## 4H-SiC (P63mc), C on Si's site next to Cl on C's site, 4H polytype, charge +3, on the Si site with 4 C at 1.88 to 1.89 Å and the C site with 4 Si at 1.88 to 1.90 Å
DFT-r2SCAN results
net Bader charge of one carbon atom located 1.2 Å from the centre of the defect: -0.01 e
mean QTAIM charge q(C) of 3 atoms 2.0 Å from the centre of the defect: -1.79 e
mean QTAIM charge q(Si) of 3 atoms 2.9 Å from the centre of the defect: 2.73 e
mean QTAIM charge q(Si) of 4 atoms 3.1 Å from the centre of the defect: 2.71 e
net Bader charge of one carbon atom located 3.3 Å from the centre of the defect: -2.71 e
mean QTAIM charge q(Si) of 3 atoms 3.7 Å from the centre of the defect: 2.72 e

## reaction Ir(MeCp)(cod)* + O* → Ir(cyclo[C(CH2)CHCHCHCH])(cod)* + OH* on Ir(111) precovered with 7.4 O per nm², 1.61 nm² cell, cod: 1,5-cyclooctadiene
harmonic transition-state theory on r²SCAN+rVV10//rev-vdW-DF2 results
remark: the same calculation in rev-vdW-DF2 missed its lab check on clean surfaces' barriers; includes a transfer of charge that depends on the cell, and is probably overstated; the barrier may be too high, as the path starts above the reactants' lowest state; may be too fast, as any rise to the separated fragments isn't counted
log10 of the forward reaction rate per site in s⁻¹ at unit coverages and 200 °C: 0.7
log10 of the forward reaction rate per site in s⁻¹ at unit coverages and 300 °C: 2.8
log10 of the forward reaction rate per site in s⁻¹ at unit coverages and 400 °C: 4.3

## CdF$_2$(111) surface, reaction Cd* + 2 F* + 2 SiCl4(g) → Cd vacancy + CdCl2(g) + 2 SiFCl3(g) at a top Cd atom (originally bonded to 7 F), periodic surface cell, 1.50 nm² in area
HSE06-D3(BJ)//r²SCAN+rVV10 results
remark: r2SCAN+rVV10 missed its lab check on which materials etch
overall reaction energy, normalized per atom removed: 1.51 eV

## cleavage of the Si-N bond in Si(NH$_2$)F$_2$-N(SiH$_3$)$_2$ (Si3N4 cluster model) by aqueous HF in the presence of HCl, associative reaction path, 1 M etchant as a preformed complex, 3 added explicit waters
r²SCAN-D4/SMD//B3LYP-D4 results
remark: this method missed its lab check
ΔG(separated reactants → reactant complex) at 25 °C: 15.0 kJ/mol
ΔG for forming the first intermediate, an adduct, from the separate reactants at 25 °C: -39.1 kJ/mol
free energy of the second transition state (Si–O bond formation and hydrogen transfer) with respect to the isolated reactants at 25 °C: -34.5 kJ/mol
Gibbs free energy of the second intermediate (adduct) relative to the separated reactants at 25 °C: -39.0 kJ/mol
Gibbs free energy of the third intermediate (adduct) relative to the separated reactants at 25 °C: -86.4 kJ/mol
free energy of the H-transfer transition state TS4 relative to the isolated reactants at 25 °C: -70.5 kJ/mol